Calculated properties

DFT (r2SCAN) run on indium gallium oxide (amorphous, 1 In per 1 Ga), In atom (bonded to 5 O; 2.91 Å from the defect) at an O vacancy holding one H (charge +1; as H on metal; the missing O was bonded to 2 In and 2 Ga; nearest metals Ga at 2.1 Å, In at 2.2 Å, Ga at 2.4 Å, In at 2.9 Å and In at 3.4 Å) (remark: not checked against measurements; a learned potential made the glass; the structure isn't a minimum in HSE06; without the cell's charged background, about 0.2 eV higher per unit of positive charge; with the core hole its sign may differ) finished: initial-state In 1s core-level binding energy shift relative to the In average in the defect-free film = -0.09 eV, initial-state In 1s core-level binding energy shift relative to the same atom in the defect-free structure = 0.01 eV
DFT (r2SCAN) run on amorphous In-Ga oxide (In:Ga = 1:2), In atom (bonded to 5 O; 3.91 Å from the defect) at interstitial H (charge +1; as a hydroxyl; nearest metals Ga at 2.4 Å, In at 2.8 Å, Ga at 2.8 Å, In at 3.0 Å and Ga at 3.1 Å) (remark: not checked against measurements; a learned potential made the glass; without the cell's charged background, about 0.2 eV higher per unit of positive charge; with the core hole its sign may differ) finished: initial-state In 1s core-level binding energy shift relative to the In average in the defect-free film = -0.15 eV, initial-state In 1s core-level binding energy shift relative to the same atom in the defect-free structure = -0.01 eV
DFT (r2SCAN) run on amorphous phase of In-Ga-Zn-O with 10:1:1 cation stoichiometry, In atom (bonded to 5 O; to 4 O without the defect; 2.48 Å from the defect) at interstitial H (charge -1; as a hydroxyl; nearest metals In at 2.4 Å, In at 2.5 Å, In at 2.7 Å, In at 2.9 Å and Ga at 3.2 Å) (remark: not checked against measurements; a learned potential made the glass; it may ionize in a larger cell; metals trap two of the electrons, and in HSE06 such forms are almost never as stable as charge +1; includes a lasting rearrangement of the glass; without the cell's charged background, about 0.2 eV higher per unit of positive charge; with the core hole its sign may differ) finished: initial-state In 1s core-level binding energy shift relative to the In average in the defect-free film = 0.25 eV, initial-state In 1s core-level binding energy shift relative to the same atom in the defect-free structure = -0.51 eV
DFT (r2SCAN) run on amorphous phase of In-Ga-Zn-O with 3:2:1 cation stoichiometry, In atom (bonded to 5 O; 3.74 Å from the defect) at interstitial H (charge -1; as H on metal; nearest metals Zn at 1.6 Å, In at 1.9 Å, In at 2.8 Å, Ga at 3.1 Å and In at 3.4 Å) (remark: not checked against measurements; a learned potential made the glass; usually not the lowest form at this charge; includes a lasting rearrangement of the glass; without the cell's charged background, about 0.2 eV higher per unit of positive charge; with the core hole its sign may differ) finished: initial-state In 1s core-level binding energy shift relative to the In average in the defect-free film = -0.01 eV, initial-state In 1s core-level binding energy shift relative to the same atom in the defect-free structure = 0.04 eV
DFT (r2SCAN) run on indium gallium oxide (amorphous, 3 In per 1 Ga), In atom (bonded to 5 O; 3.67 Å from the defect) at interstitial H (charge -1; as H on metal; nearest metals In at 1.9 Å, In at 2.0 Å, Ga at 2.7 Å, In at 3.2 Å and In at 3.2 Å) (remark: not checked against measurements; a learned potential made the glass; usually not the lowest form at this charge; includes a lasting rearrangement of the glass; without the cell's charged background, about 0.2 eV higher per unit of positive charge; with the core hole its sign may differ) finished: initial-state In 1s core-level binding energy shift relative to the In average in the defect-free film = -0.40 eV, initial-state In 1s core-level binding energy shift relative to the same atom in the defect-free structure = -0.02 eV
DFT (r2SCAN) run on indium zinc oxide (amorphous, 5 In per 1 Zn), In atom (bonded to 6 O; 2.78 Å from the defect) at interstitial H (charge -1; as a hydroxyl; nearest metals Zn at 2.5 Å, Zn at 2.7 Å, In at 2.8 Å, In at 2.8 Å and In at 2.9 Å) (remark: not checked against measurements; a learned potential made the glass; it may ionize in a larger cell; metals trap two of the electrons, and in HSE06 such forms are almost never as stable as charge +1; without the cell's charged background, about 0.2 eV higher per unit of positive charge; with the core hole its sign may differ) finished: initial-state In 1s core-level binding energy shift relative to the In average in the defect-free film = 0.44 eV, initial-state In 1s core-level binding energy shift relative to the same atom in the defect-free structure = 0.42 eV
DFT (r2SCAN) run on indium gallium oxide (amorphous, 2 In per 1 Ga), In atom (bonded to 5 O; to 6 O without the defect; 2.31 Å from the defect) at an O vacancy (charge +2; the missing O was bonded to 4 In; nearest metals In at 1.8 Å, In at 2.3 Å, In at 2.5 Å, In at 2.8 Å and Ga at 3.5 Å) (remark: not checked against measurements; a learned potential made the glass; includes a lasting rearrangement of the glass; without the cell's charged background, about 0.2 eV higher per unit of positive charge; with the core hole its sign may differ) finished: initial-state In 1s core-level binding energy shift relative to the In average in the defect-free film = 0.34 eV, initial-state In 1s core-level binding energy shift relative to the same atom in the defect-free structure = 0.41 eV
DFT (r2SCAN) run on indium gallium oxide (amorphous, 1 In per 5 Ga), In atom (bonded to 6 O; 3.63 Å from the defect) at an O vacancy holding one H (charge +1; as H on metal; the missing O was bonded to 1 In and 2 Ga; nearest metals Ga at 1.7 Å, Ga at 1.8 Å, In at 2.6 Å, Ga at 3.3 Å and In at 3.7 Å) (remark: not checked against measurements; a learned potential made the glass; without the cell's charged background, about 0.2 eV higher per unit of positive charge; with the core hole its sign may differ) finished: initial-state In 1s core-level binding energy shift relative to the In average in the defect-free film = -0.31 eV, initial-state In 1s core-level binding energy shift relative to the same atom in the defect-free structure = 0.00 eV